DFT results

orthorhombic WTiN2 (space group Pmm2) by RPA@r²SCAN → E_form -1.06 eV/atom
AlGa3N3Sb (space group Cm) by r2SCAN → E_form -0.27 eV/atom
rhombohedral Al4BAs3Sb2 (space group R3m) by r²SCAN+rVV10 (remark: doubtful: it includes the strain energy of another functional's geometry) → E_form -0.13 eV/atom
tetragonal Sn2NiRuNb2 (space group I-42d) by r²SCAN+rVV10 → E_form -0.36 eV/atom
Cu2SbNS8 (space group C2) by r²SCAN+D3(BJ) → E_form 0.18 eV/atom
rhombohedral Ga4Cu2Sc (space group R-3m) by LDA (remark: doubtful: it includes the strain energy of another functional's geometry) → E_form -0.30 eV/atom
monoclinic ordered Ca2Se0.5S2.5 (space group Cm) by OFR2 → E_form -1.66 eV/atom
tetragonal Pt2HfSi2 (space group I4/mmm) by r2SCAN → E_form -0.76 eV/atom